Cl6 Co1 Mn1 Tl2 [P4/mmm]
functional: r2SCAN+U+rVV10
net moment: 0.0 μB/atom

Cu1 O2 V1 [C2/m]
functional: r2SCAN
energy of formation: -1.9 eV/atom